Formula	Symmetry	System	Functional	Remark	Average electron effective mass [m0]	measured
BaSn₃O₄	Cm	at the lattice parameters of PbSn₃O₄	r2SCAN+rVV10	-	2.31	-
MgZnSn2O6	R3	-	PBEsol	-	0.24	-
beta-CrPO₄	Cmcm	-	PBEsol	not the ground state	1.19	-
HgZn3S3Se	P3m1	-	PBE	-	0.10	-
Li₂SbNbO₆	P4/mmm	-	PBE	-	0.26	-
HfGeSiO6	P2	-	PBEsol	-	0.66	-
SnO₂	C222₁	-	PBE+U	-	0.76	SnO2 (P42/mnm): electron mass 0.3 m_e (density-of-states)
Ag₅FBr₄	I4/mmm	-	PBE	-	0.23	-
Pb₃HfZrTiO₉	P3m1	+2% (0001) biaxial strain, out-of-plane dimension fixed	GLLB-SC	-	0.69	-
Y₂GeSiO₇	Cm	biaxially strained by -1% in the (001) plane	PBEsol	-	0.47	-
WMoSTe₂Se	Pmn2₁	biaxially strained by +3.6% in the (010) plane	PBE+D3(BJ)	doubtful: the gap is so narrow that the bands may be inverted	0.63	-
NiSnO3	R3c	-	r2SCAN	-	0.29	-